DFT results

At the DFT-LDA level, the (100) surface of TaW4 (space group I4/m) (7.1 Å film) (remark: doubtful: it includes the strain energy of another functional's geometry) shows a surface energy of 4.2 J/m². According to vdW-DF-cx, the (100) surface of Ba2LaRh (space group P4/nmm, no. 129) (10.2 Å film) (remark: doubtful: it includes the strain energy of another functional's geometry) has a surface energy of 0.8 J/m². According to GGA-PBEsol, the (110) surface of LaAu2 (space group Imma, no. 74) (5.9 Å film) has a surface energy of 1.1 J/m². According to GGA-PBEsol, the (001) surface of BaCuGa2 (space group Cmcm, no. 63) (14.2 Å film) has a surface energy of 0.9 J/m².